Calculated properties

Calculations on HfS2 (R-3m) with HSE06 + SOC yield an intrinsic a-axis conductivity normalised by the relaxation time τ at 900 K of 0.00030 ×10¹⁸ per Ω m s and an undoped electrical conductivity over relaxation time along the c axis at 900 K of 0.00020 ×10¹⁸ per Ω m s.

Calculations on valence-band holes in monoclinic perovskite BiScO3 with r2SCAN + SOC yield a thermopower at 600 K for a doping level of 1e+18 cm⁻³ of 803 μV K⁻¹, a thermopower at 600 K for a doping level of 1e+19 cm⁻³ of 605 μV K⁻¹, a thermopower at 600 K for a doping level of 1e+20 cm⁻³ of 407 μV K⁻¹ and a thermopower at 600 K for a doping level of 1e+21 cm⁻³ of 216 μV K⁻¹.

With DFT-r2SCAN, we obtain for LiAuS (Fddd) (evaluated at temperature T = 300 K) a single-grain lattice thermal conductivity κ_l (a axis, 100 nm grain) of 1.4 W/m-K, a κ_L along b in a single 100 nm grain of 1.0 W/m-K and a c-axis lattice thermal conductivity of a single 100 nm grain of 1.6 W/m-K.

With PBEsol + SOC, we obtain for HfSn (P2_13) a superconducting energy gap of 0.95 meV, a superconducting gap spread of 22 %, a London penetration depth λ_L of 93 nm, a coherence length ξ of 31 nm, a Sommerfeld constant γ including the electron-phonon factor (1 + λ) of 9.3 mJ/(K² mol of formula units) and a total DOS at the Fermi level (both spins) of 0.93 per eV per atom.

With DFT-r2SCAN, we obtain for orthorhombic ZnGeN2 (evaluated at temperature T = 600 K) a phononic part of the thermal conductivity for heat flow along the crystallographic a axis of 27 W/m-K, a phonon thermal conductivity along b of 28 W/m-K and a κ_ph ∥ c of 28 W/m-K.

With HSE06 + SOC, we obtain for electrons in MgZnO2 (Pmc21) a thermopower at 600 K for a doping level of 1e+18 cm⁻³ of -437 μV K⁻¹, a thermopower at 600 K for a doping level of 1e+19 cm⁻³ of -244 μV K⁻¹ and a thermopower at 600 K for a doping level of 1e+20 cm⁻³ of -87 μV K⁻¹.

Calculations on Ba2La2CoTe2O12 (R-3) with r2SCAN+U yield a vibrational Helmholtz free energy at 50 K of 60 meV per atom, a vibrational Helmholtz free energy at 100 K of 57 meV per atom, a vibrational Helmholtz free energy at 200 K of 46 meV per atom, a vibrational Helmholtz free energy at 298 K of 26 meV per atom, a vibrational Helmholtz free energy at 600 K of -71 meV per atom and a vibrational Helmholtz free energy at 1000 K of -257 meV per atom.

With DFT-r2SCAN, we obtain for Sm3OsO7 (Cmcm) (remark: has imaginary modes) a min. phonon freq. (imag. as negative) of -45 1/cm and a highest lattice vibrational frequency of 822 1/cm.